Computed values

Crystal & Symmetry & System & Functional & Work function [eV] \\
\hline
ScNi$_4$Ge$_2$ & P4$_2$/mnm & (201) slab, non-spin-polarized & r²SCAN & 4.43 \\
lanthanum diarsenide & P2$_1$/c & (111) slab & GGA-PBEsol & 4.06 \\
BaRhPdInPb & P4/nmm & (101) surface & r²SCAN & 2.84 \\
Ge$_2$Ta$_9$S$_6$ & P$\bar{6}$2m & (10$\bar{1}$0) slab & r²SCAN & 4.40 \\
Co$_2$Al$_2$Ge & P$\bar{3}$m1 & (10$\bar{1}$0) slab, non-spin-polarized & r²SCAN & 4.68 \\
Sc$_2$Co$_3$Si$_5$ & C2/c & (001) slab & r²SCAN & 4.37 \\
Ta$_2$WAu$_2$ & I4/mmm & (112) slab & r2SCAN+rVV10 & 4.39 \\